Calculated properties

Task: estimate the LAK on r2SCAN geometries result for a Ga atom (bonded to 4 O; 3.44 Å from the defect) at an O vacancy holding one H (charge -1; as H on metal; the missing O was bonded to 2 In and 2 Zn; nearest metals Zn at 1.9 Å, In at 2.0 Å, In at 2.5 Å, Zn at 2.8 Å and In at 3.5 Å) in a-InGaZnO4 cooled at a rate of 270 × 10¹² K/s (remark: such values missed their lab check; a learned potential made the glass; metals trap two of the electrons, and in HSE06 such forms are almost never as stable as charge +1; includes a lasting rearrangement of the glass).
Answer: ⁷¹Ga QCC (C_Q) -12.2 MHz